Simulation summary

* tetragonal Sr5Ga2Sn (I4/mcm): r2SCAN ΔH_f -0.53 eV atom⁻¹
* orthorhombic Ac4CoCl5 (Immm): r2SCAN+rVV10 ΔH_f -1.89 eV atom⁻¹
* YScCu (Pnma): r2SCAN ΔH_f -0.18 eV atom⁻¹
* tetragonal NiIr2Cu (I-4m2): r2SCAN ΔH_f 0.06 eV atom⁻¹